Compound, Space group, System, Theory, Density of states within about 0.2 eV of the Fermi level [states/eV per atom]
C1 Ge2 Si2, "R3m, #160", "-3% (0001) biaxial strain, out-of-plane dimension fixed", optB86b-vdW, 0.202